DFT results

amorphous SiO2 with 4.1 OH/nm², reaction O-H* + MoCl5 → O-MoCl4* + HCl at a full inhibitor layer of dichlorodimethylsilane (bound by SiMe2Cl2 + H* → SiC2H6Cl* + HCl; 2.8 per nm²), less one molecule per cell,, 1.45 nm² cell, gas at 10 Pa by transition-state theory on optB88-vdW//r2SCAN+rVV10 (remark: not checked against measurements; one patch of a glass that a learned potential made; the slab has a lower form; with estimated vibrations) => log₁₀ of the net reaction rate per surface site (s⁻¹) at 250 °C, side reactions ignored -1.6, log₁₀ of the net reaction rate per surface site (s⁻¹) at 400 °C, side reactions ignored -1.5, log₁₀ of the net reaction rate per surface site (s⁻¹) at 550 °C, side reactions ignored -1.4
a-Si3N4 (F: 4.3 nm⁻², NH: 4.3 nm⁻²), reaction HfCp(NMe2)3 → Hf(C5H5)(NMe2)2* + NMe2* (opening one of the surface's Si-N bonds; HfCp(NMe2)3 = (cyclopentadienyl)tris(dimethylamido)hafnium), 1.16 nm² cell, gas at 10 Pa by transition-state theory on HSE06-D3(BJ)//r2SCAN+rVV10 (remark: r2SCAN+rVV10 missed its lab check on sticking probabilities; a higher saddle may lie on the way; crowded by its periodic images; its edge-sharing tetrahedra may be unusually reactive; one patch of a glass that a learned potential made; the adsorbed molecule has a nearly broken bond; the product can fall back, so it assumes a further step that takes 1 s; the saddle covers only part of the step; the slab has a lower form; with estimated vibrations) => log₁₀ of the net reaction rate per surface site (s⁻¹) at 150 °C, side reactions ignored -5.6, log₁₀ of the net reaction rate per surface site (s⁻¹) at 250 °C, side reactions ignored -8.2, log₁₀ of the net reaction rate per surface site (s⁻¹) at 350 °C, side reactions ignored -9.9, log₁₀ of the net reaction rate per surface site (s⁻¹) at 450 °C, side reactions ignored -11.2
bare W(110) slab, reaction Hf(OiPr)4 → C12H27HfO4* + H* (by C-H scission; Hf(OiPr)4 = tetraisopropoxohafnium) at a full inhibitor layer of (dimethylamino)trimethylsilane (bound by SiMe3(NMe2) → SiC5H14N* + ½ H2; 2.0 per nm²), 1.48 nm² cell, gas at 10 Pa by transition-state theory on optB88-vdW//r2SCAN+rVV10 (remark: not checked against measurements; an unconfirmed saddle; assumes that the H is carried off; the inhibitors move aside, over an unknown barrier; with estimated vibrations) => log₁₀ of the net reaction rate per surface site (s⁻¹) at 150 °C, side reactions ignored -8.8, log₁₀ of the net reaction rate per surface site (s⁻¹) at 250 °C, side reactions ignored -8.4, log₁₀ of the net reaction rate per surface site (s⁻¹) at 350 °C, side reactions ignored -8.0
bare Ru(0001) slab, reaction HfI4 → HfI3* + I* at a full inhibitor layer of acetylacetone (enol) (bound by Hacac → C5H7O2* + ½ H2; 2.5 per nm²), 1.57 nm² cell, gas at 10 Pa by transition-state theory on r2SCAN+rVV10 (remark: not checked against measurements; from a constrained structure, not a true saddle; other bonds change too; the inhibitors move aside, over an unknown barrier; the product can fall back, so it assumes a further step that takes 1 s; with estimated vibrations) => log₁₀ of the net reaction rate per surface site (s⁻¹) at 150 °C, side reactions ignored 4.0, log₁₀ of the net reaction rate per surface site (s⁻¹) at 250 °C, side reactions ignored 3.9, log₁₀ of the net reaction rate per surface site (s⁻¹) at 350 °C, side reactions ignored 3.2
amorphous HfO2 with 6.7 OH/nm², reaction [C2H3O2]* + Hf(OtBu)4 → OtBu* + [C2H3O2]Hf(OtBu)3* (Hf(OtBu)4 = tetrakis(tert-butoxo)hafnium) at a full inhibitor layer of acetic acid (bound by AcOH + OH* → C2H3O2* + H2O; 6.7 per nm²), 1.19 nm² cell, gas at 10 Pa by transition-state theory on r2SCAN+rVV10 (remark: not checked against measurements; crowded by its periodic images; from a constrained structure, not a true saddle; one patch of a glass that a learned potential made; other bonds change too; the product can fall back, so it assumes a further step that takes 1 s; with estimated vibrations) => log₁₀ of the net reaction rate per surface site (s⁻¹) at 150 °C, side reactions ignored -30.7, log₁₀ of the net reaction rate per surface site (s⁻¹) at 250 °C, side reactions ignored -28.9, log₁₀ of the net reaction rate per surface site (s⁻¹) at 350 °C, side reactions ignored -27.7
amorphous Al2O3 with 7.2 OH per nm², reaction O-H* + MoO2Cl2 → O-MoO2Cl* + HCl at a full inhibitor layer of hexafluoroacetylacetone (enol) (bound by Hhfac + OH* → C5HO2F6* + H2O; 2.7 per nm²), 1.11 nm² cell, gas at 10 Pa by transition-state theory on ωB97M-V//r2SCAN+rVV10 (remark: not checked against measurements; one patch of a glass that a learned potential made; the slab has a lower form; with estimated vibrations) => log₁₀ of the net reaction rate per surface site (s⁻¹) at 250 °C, side reactions ignored -7.4, log₁₀ of the net reaction rate per surface site (s⁻¹) at 400 °C, side reactions ignored -6.0, log₁₀ of the net reaction rate per surface site (s⁻¹) at 550 °C, side reactions ignored -5.0
bare Mo(110) slab, reaction InMe3 → InMe2* + Me* (InMe3 = trimethylindium) at a full inhibitor layer of (dimethylamino)trimethylsilane (bound by SiMe3(NMe2) → SiC5H14N* + ½ H2; 2.0 per nm²), 1.54 nm² cell, gas at 10 Pa by transition-state theory on rev-vdW-DF2//r2SCAN+rVV10 (remark: not checked against measurements; from a constrained structure, not a true saddle; other bonds change too; the inhibitors move aside, over an unknown barrier; the top may be a constrained point on the way into the layer; with estimated vibrations) => log₁₀ of the net reaction rate per surface site (s⁻¹) at 150 °C, side reactions ignored -5.9, log₁₀ of the net reaction rate per surface site (s⁻¹) at 250 °C, side reactions ignored -5.0, log₁₀ of the net reaction rate per surface site (s⁻¹) at 350 °C, side reactions ignored -4.4
clean NiSi(010) facet (space group No. 62 in the Pnma setting, shortest lattice vector b), reaction [C6H5N]H* + HfCl4 → [C6H5N]HfCl3* + HCl at a full inhibitor layer of aniline (bound by aniline → C6H6N* + H*; 2.7 per nm²), 1.13 nm² cell, gas at 10 Pa by transition-state theory on rev-vdW-DF2//r2SCAN+rVV10 (remark: not checked against measurements; from a constrained structure, not a true saddle; other bonds change too; the slab has a lower form; with estimated vibrations) => log₁₀ of the net reaction rate per surface site (s⁻¹) at 150 °C, side reactions ignored -13.4, log₁₀ of the net reaction rate per surface site (s⁻¹) at 250 °C, side reactions ignored -11.0, log₁₀ of the net reaction rate per surface site (s⁻¹) at 350 °C, side reactions ignored -9.4